Calculated properties

A neutral Ge interstitial in Sn3CGe2 [P3m1] (24-atom cell) was studied in DFT (r2SCAN), where its electronic density of states near the Fermi level (within about 0.4 eV) equals 0.237 states/eV per atom.
Within DFT-LDA, CsTlAgTiF6 [F-43m] (remark: doubtful) is found to have an electronic density of states near the Fermi level (within about 0.4 eV) of 0.467 states/eV per atom and a spin polarisation near the Fermi level of 66.49 %.
CSi3 [P-4m2] was studied in BLYP, where its electronic density of states near the Fermi level (within about 0.4 eV) equals 0.096 states/eV per atom.
Within PW91, cubic trivanadium silicide (remark: doubtful) is found to have an electronic density of states near the Fermi level (within about 0.4 eV) of 1.177 states/eV per atom.
TaWCo6 [P-6m2] (under +0.75% of biaxial strain in the (0001) plane) was studied in LAK, where its electronic density of states near the Fermi level (within about 0.4 eV) equals 0.745 states/eV per atom.
V_Mo^0 in MoWTaN3 [Pmn21] (24-atom cell) was studied in DFT (PBEsol), where its electronic density of states near the Fermi level (within about 0.4 eV) equals 0.261 states/eV per atom.
A neutral N-on-C antisite in Ti2CN [R-3m] (32-atom cell) was studied in DFT (PBEsol), where its electronic density of states near the Fermi level (within about 0.4 eV) equals 0.318 states/eV per atom.
Ti_Fe in bcc iron (1 in 32) was studied in DFT (PBEsol) (remark: doubtful), where its electronic density of states near the Fermi level (within about 0.4 eV) equals 0.892 states/eV per atom, its spin polarisation near the Fermi level equals 30.82 %, its total magnetization of the cell equals 64.24 μB and its maximum local spin moment equals 2.240 μB.